DFT (PBE) predicts that tetragonal thallium monotelluride (I4/mcm) (remark: without LO-TO splitting) has a highest zone-center phonon frequency of 142 cm⁻¹.
r2SCAN meta-GGA gives a sheet of ZrSeTe (on the lattice of MoSeTe) a mean distance to the nearest neighbour of 2.716 Å, a height between the outermost atoms of 3.844 Å and a mean distance from the Zr site to its 6 nearest neighbours of 2.768 Å.
GLLB-SC predicts that tetragonal ZrSnSe4 (I-4) has a hole mass (harmonic mean over directions) of 0.932 m_e.
PET-MAD-S 1.6+D3(BJ) (machine-learned potential) predicts that hexagonal BiTeF (P6_3mc) has an elastic constant C44 of 3.61 GPa and a Poisson's ratio (Hill average) of 0.345.
DFT (PBEsol) predicts that monoclinic Zn4SSe2Te (Pm) has a lowest optical phonon at the zone centre (negative if imaginary) of 44.18 cm⁻¹.
Experiment gives unstrained ZnTe (F-43m) a band gap of 2.26 eV (bulk). PBE0@PBE gives zinc telluride (-1% biaxial strain in the (110) plane) a computed smallest direct gap of 2.625 eV.
B3LYP gives YScGaN3 (P3m1) a computed band gap of 2.38 eV.
PET-OMat-S (machine-learned potential) gives tetragonal Hf5C2N3 (I4/mmm) (+1.2% uniaxial strain along [001]) an energy relative to the unstrained cell of 2.292 meV/atom and a uniaxial stress, positive in tension of 5.020 GPa.
DFT (PBEsol) predicts that cubic AlAu (Fd-3m) has a density of states within about 0.2 eV of the Fermi level of 0.528 states/eV per atom and a mean Fermi velocity of 7.983 10⁵ m/s.
PBE+D3(BJ) predicts that CdSnO2 (P4/nmm) has a formation energy of -1.05 eV per atom.
r2SCAN meta-GGA predicts that rhombohedral GaBPAs (R3m) has a formation energy of -0.06 eV per atom.
MACE-MPA-0 (machine-learned potential) gives tetragonal ZrHgO2Se (P4/mmm) (remark: without LO-TO splitting) a highest zone-center phonon frequency of 478 cm⁻¹.
rSCAN gives Au2SrSnO4 (P-3m1) (remark: doubtful) a density of states within about 0.2 eV of the Fermi level of 0.645 states/eV per atom.
BLYP+U predicts that monoclinic TiY2SiO7 (Cm) (remark: doubtful) has a hole mass (harmonic mean over directions) of 3.957 m_e.
r2SCAN meta-GGA gives monoclinic Nb3AsP2 (C2) (-0.8% biaxial strain in the (001) plane) an energy relative to the unstrained cell of 3.082 meV/atom and a mean in-plane stress, positive in tension of -3.554 GPa.
DFT (PBE) gives hexagonal Hg2Sr2CTe (P-6) a volume of 27.4 Å³ per atom.